DFT (r2SCAN) run on Cl2H4O2V (space group C2/m), neutral Cl self-interstitial, 45-atom cell (remark: not the ground state) finished: total spin moment m_s of the cell = 14 μ_B, maximum spin magnetic moment on a single atom = 2.277 μ_B
DFT (r2SCAN) run on CGe6Sn5 (space group Cm), neutral Sn-on-Ge antisite defect (site 5 of 6), 36-atom cell, from the pure elements finished: formation energy = 0.12 eV
DFT (r2SCAN) run on GaInP2(010) (space group Cm), 6.0 Å film finished: VBM depth below vacuum = 5.51 eV
optB88-vdW run on Pb4Se2Sn3Te5 (space group Cm), neutral Sn vacancy (site 3 of 3), 42-atom cell finished: computed widest DOS gap near the Fermi level E_F = 0.355 eV, computed HOMO-LUMO gap = 0.000 eV
r²SCAN+D3(BJ) run on HfS2Se2Zr (space group C2/m), two-dimensional crystal, 2 layers finished: VBM depth below vacuum = 6.21 eV
SG4 run on thortveitite-type indium disilicate, Rh substituting for In, 1 in 8 (remark: doubtful: it includes the strain energy of another functional's geometry) finished: energy of substitution = 3.36 eV
OFR2 run on Ti3Nb (space group Amm2) (remark: doubtful: it includes the strain energy of another functional's geometry) finished: formation energy = 0.06 eV/atom
WC run on CuRhSnTi (space group F-43m), Hf substituting for Ti, 1 in 8 (remark: doubtful: it includes the strain energy of another functional's geometry) finished: energy of substitution = -0.18 eV